[DFT-r2SCAN] FeCoSe₄ (No. 10), without spin polarization: ρ = 7.12 g/cm^3, cohesive energy Ec = 3.52 eV atom⁻¹, D(EF) = 0.698 per eV per atom
[DFT-r2SCAN] Y₂Ge₂O₇ (No. 12): ρ = 4.66 g/cm^3, E_compound − E_competing phases = 23 meV atom⁻¹, cohesive energy Ec = 6.09 eV atom⁻¹
[DFT-r2SCAN] AlMgLiH₆ (No. 163): ρ = 1.36 g/cm^3, E_compound − E_competing phases = 10 meV atom⁻¹, cohesive energy Ec = 2.56 eV atom⁻¹
[DFT-PBEsol] NpSi₂ (No. 141): ρ = 9.22 g/cm^3, D(EF) = 1.82 per eV per atom [expt.: density 9.03 g/cm³ (tetragonal, C_c (ThSi2 type), calculated from lattice constants, X-ray)]
[DFT-r2SCAN] RbCdBrCl2 (Imma): ρ = 3.92 g/cm^3, E_compound − E_competing phases = 21 meV atom⁻¹, cohesive energy Ec = 2.80 eV atom⁻¹
[DFT-r2SCAN] Sn₂GaTlSe₆ (No. 1): ρ = 5.35 g/cm^3, E_compound − E_competing phases = 11 meV atom⁻¹, cohesive energy Ec = 3.18 eV atom⁻¹ [expt.: Sn2GaTlSe6 (trigonal, R3): density 5.6301 g/cm³ (calculated from X-ray lattice parameters)]
[DFT-r2SCAN] AlScCO (No. 166): ρ = 3.58 g/cm^3, E_compound − E_competing phases = 15 meV atom⁻¹, cohesive energy Ec = 6.43 eV atom⁻¹
[r²SCAN+rVV10] CaLiH₃ (No. 167): ρ = 1.72 g/cm^3, E_compound − E_competing phases = 24 meV atom⁻¹, cohesive energy Ec = 2.76 eV atom⁻¹
[DFT-r2SCAN] Pd3Tl2S2 (R-3m): ρ = 9.30 g/cm^3, E_compound − E_competing phases = -20 meV atom⁻¹, cohesive energy Ec = 3.62 eV atom⁻¹, D(EF) = 0.49 per eV per atom
[DFT-r2SCAN] LiZnBN2 (I-4m2): ρ = 3.08 g/cm^3, E_compound − E_competing phases = 67 meV atom⁻¹, cohesive energy Ec = 4.48 eV atom⁻¹
[DFT-PBE] PtOsNp (No. 160): ρ = 18.70 g/cm^3, E_compound − E_competing phases = 29 meV atom⁻¹, cohesive energy Ec = 6.66 eV atom⁻¹, D(EF) = 2.18 per eV per atom
[DFT-r2SCAN] Ag₄MnO₂ (No. 166): ρ = 8.57 g/cm^3, E_compound − E_competing phases = 44 meV atom⁻¹, cohesive energy Ec = 3.73 eV atom⁻¹, D(EF) = 0.32 per eV per atom